First-principles data

- Ba2AsCl (R-3m): hybrid DFT (HSE06) computed band gap 1.73 eV